Compound, Functional, Vertical offset of Pd above the highest atoms of the clean substrate [Å], Deviation of the palladium atom from the regular lattice position [Å], Pd–Co nearest-neighbour distance [Å], Bader net atomic charge Q(Pd) [e], ΔM_slab [μB], Largest shift in a host atom's position [Å]
Pd in place of one Co atom 4.0 Å below the ferromagnetic Co(0001) surface, rev-vdW-DF2, -3.92, 0.05, 2.51, -0.44, -0.9, 0.09